Calculated properties

Cu3Au3Ta2Se8 (C222, orthorhombic) | strained cells' stresses (r²SCAN) | longitudinal modulus used as AMSET input 62 GPa
Sb2Te3 (Pnma), temperature: 600, carriers: electrons, doping: 19 | strained cells' stresses (r²SCAN+rVV10) | longitudinal modulus used as AMSET input 40 GPa
KNaGa2Sb8 (Pmn21, orthorhombic), temperature: 600, bands: hse06, carriers: electrons, doping: 19 | strained cells' stresses (r²SCAN+rVV10) | longitudinal modulus used as AMSET input 50 GPa
KAg3Sn4Ge3Si3As12 (P1, triclinic) | strained cells' stresses (r²SCAN+rVV10) | longitudinal modulus used as AMSET input 76 GPa
Zn2Sb3As (P21/c, monoclinic), temperature: 600, bands: hse06, carriers: holes, doping: 19 | strained cells' stresses (r²SCAN) | longitudinal modulus used as AMSET input 82 GPa
HgSe4 (P3121, trigonal), temperature: 600, bands: hse06, carriers: electrons, doping: 19 | strained cells' stresses (r²SCAN+rVV10) | longitudinal modulus used as AMSET input 41 GPa
InGaN2 (I-42d), temperature: 300, bands: hse06, carriers: holes, doping: 19 | strained cells' stresses (r²SCAN+rVV10) | longitudinal modulus used as AMSET input 273 GPa
LiZr2RhIrCuSn2 (R3m), temperature: 600, bands: hse06, carriers: holes, doping: 19 | strained cells' stresses (r²SCAN+rVV10) | longitudinal modulus used as AMSET input 224 GPa
Ge8Se7S (P-1) | strained cells' stresses (r²SCAN+rVV10) | longitudinal modulus used as AMSET input 56 GPa
In4Te2S (Pnnm, orthorhombic), temperature: 300, bands: hse06, carriers: electrons, doping: 19 | strained cells' stresses (r²SCAN+rVV10) | longitudinal modulus used as AMSET input 48 GPa
Cu2SiTe3 (Pnma), temperature: 900, bands: hse06, carriers: holes, doping: 19 | strained cells' stresses (r²SCAN) | longitudinal modulus used as AMSET input 73 GPa
Au3NbTe4 (P-43m, cubic), temperature: 900, carriers: electrons, doping: 19 | strained cells' stresses (r²SCAN+rVV10) | longitudinal modulus used as AMSET input 58 GPa
Rb2GaAlSn4 (P21, monoclinic), temperature: 900, bands: hse06, carriers: electrons, doping: 19 | strained cells' stresses (r²SCAN) | longitudinal modulus used as AMSET input 73 GPa
SnGeTe2 (R3m, rhombohedral) | strained cells' stresses (r²SCAN+rVV10) | longitudinal modulus used as AMSET input 68 GPa
Te5S (C2, monoclinic), temperature: 900, bands: hse06, carriers: electrons, doping: 19 | strained cells' stresses (r²SCAN+rVV10) | longitudinal modulus used as AMSET input 42 GPa
In2S3 (R3m, rhombohedral), temperature: 300, bands: hse06, carriers: electrons, doping: 19 | strained cells' stresses (r²SCAN) | longitudinal modulus used as AMSET input 49 GPa
Te7S2 (C2, monoclinic) | strained cells' stresses (r²SCAN+rVV10) | longitudinal modulus used as AMSET input 41 GPa
CuZnAuSiTe4 (I-4), temperature: 300, bands: hse06, carriers: electrons, doping: 19 | strained cells' stresses (r²SCAN) | longitudinal modulus used as AMSET input 87 GPa
In4S3 (Pnnm, orthorhombic), temperature: 600, bands: hse06, carriers: electrons, doping: 19 | strained cells' stresses (r²SCAN) | longitudinal modulus used as AMSET input 53 GPa
Mg2As2Te2Se3 (P-3m1, trigonal), temperature: 600, bands: hse06, carriers: electrons, doping: 19 | strained cells' stresses (r²SCAN+rVV10) | longitudinal modulus used as AMSET input 75 GPa
Zn2Sn2As3P (C2, monoclinic) | strained cells' stresses (r²SCAN+rVV10) | longitudinal modulus used as AMSET input 118 GPa
RbZr2N3 (P-3m1, trigonal), temperature: 300, bands: hse06, carriers: electrons, doping: 19 | strained cells' stresses (r²SCAN) | longitudinal modulus used as AMSET input 242 GPa
pyrite-type MgTe2, temperature: 600, bands: hse06, carriers: holes, doping: 19 | strained cells' stresses (r²SCAN+rVV10) | longitudinal modulus used as AMSET input 79 GPa
KBaBiUO7 (Imma, orthorhombic), temperature: 900, bands: hse06, carriers: electrons, doping: 19 | strained cells' stresses (r²SCAN) | longitudinal modulus used as AMSET input 168 GPa